Calculated properties

Q: What does DFT-PBEsol give for tetragonal Al4 Cu1 Ru1 (101) (space group P4/mmm, No. 123) (6.7 Å thick)?
A: The E_surf is 1.39 J/m2.

Task: estimate the SOGGA result for orthorhombic Cu2 Se4 Sn1 Tl2 (110) (space group Fmm2, No. 42) (8.0 Å thick) (remark: doubtful: it includes the strain energy of another functional's geometry).
Answer: E_surf 0.20 J/m2

Q: What does DFT-HSE06 give for rhombohedral Fe6 Ga1 (0001) (space group R-3m, No. 166) (11.4 Å thick) (remark: doubtful: it includes the strain energy of another functional's geometry)?
A: The E_surf is 2.53 J/m2.

Task: estimate the DFT-PBEsol result for Cu3Au-type PuPd3 (111) (9.3 Å thick).
Answer: E_surf 1.56 J/m2

Task: estimate the r2SCAN+rVV10 result for hexagonal Ca3 Ge2 In3 Ni1 (10-10) (space group P-62m, No. 189) (18.9 Å thick).
Answer: E_surf 1.14 J/m2

Q: What does DFT-PBEsol give for the (110) surface of Sr2Rh (space group Fm-3m) (10.2 Å film)?
A: The E_surf is 0.62 J/m2.

Task: estimate the SevenNet-0 (machine-learned potential) result for the (100) surface of CaNi2P4 (space group Fddd) (6.4 Å film).
Answer: E_surf 0.50 J/m2

Q: What does DFT-r2SCAN give for the (11-20) surface of BaCeN2 (space group P63/mmc) (7.3 Å film)?
A: The E_surf is 0.72 J/m2.

Task: estimate the DFT-r2SCAN result for tetragonal Ag1 Rh2 Si1 (110) (space group P4/mmm, No. 123) (6.1 Å thick).
Answer: E_surf 1.66 J/m2

Q: What does EAM (force field) give for trigonal Co1 Cu2 Ni3 (0001) (space group P-3m1, No. 164) (18.2 Å thick)?
A: The E_surf is 1.87 J/m2.

Task: estimate the EAM (force field) result for tetragonal Fe2 Mo1 Pt3 (110) (space group P4/mmm, No. 123) (3.8 Å thick).
Answer: E_surf 2.55 J/m2

Task: estimate the WC result for tetragonal B1 Nb1 V1 (001) (space group I4/mmm, No. 139) (13.0 Å thick) (remark: doubtful: it includes the strain energy of another functional's geometry).
Answer: E_surf 3.28 J/m2